## monoclinic HfO2(-111):S (3.1 S per nm² in place of O, initially bare), recoil ejection of HfS from the surface, kick along the outward normal to the group HfS as a whole with ligands that it shared with its neighbours, which has 4 Hf-O, 1 Hf-S and 1 S-Hf bonds to the surface and whose Hf lies 1.48 Å below the highest atom, 1.31 nm² cell at 0 K, one trajectory after a recoil of 17.27 eV, the departing fragment being the kicked atoms with any ligands that hung on them, less any that have broken away
r2SCAN molecular dynamics results
remark: may be off, as the trajectory didn't conserve energy well
drag-back force on the escaping fragment at 14.43 fs: 5.54 eV/Å
drag-back force on the escaping fragment at 29.12 fs: 5.23 eV/Å
drag-back force on the escaping fragment at 42.4 fs: 4.75 eV/Å
drag-back force on the escaping fragment at 60.1 fs: 4.79 eV/Å
drag-back force on the escaping fragment at 80.83 fs: 4.49 eV/Å
drag-back force on the escaping fragment at 107.83 fs: 4.27 eV/Å

## aluminum (110) (clean starting surface, added chlorine coverage 8.9 nm⁻²), recoil ejection of AlCl2 from the surface, kick along the outward normal to the group AlCl2 as a whole, which has 2 Al-Cl bonds to the surface and whose Al lies 1.66 Å below the highest atom, 0.90 nm² cell at 0 K, one trajectory after a recoil of 3.123 eV, the departing fragment being the kicked atoms with any ligands that hung on them, less any that have broken away
r2SCAN molecular dynamics results
remark: may be off, as the trajectory didn't conserve energy well
drag-back force on the escaping fragment at 251.86 fs: 0.98 eV/Å
drag-back force on the escaping fragment at 318.06 fs: 1.01 eV/Å
drag-back force on the escaping fragment at 582.97 fs: 0.22 eV/Å